First-principles data

Q: What does DFT (PBEsol) give for Al4GaP4Sb (Cm) (remark: doubtful: it includes the strain energy of another functional's geometry)?
A: The alloy formation enthalpy from the Imm2 parent compounds Ga₅P₄Sb and Al₅P₄Sb is 9.633 meV per atom.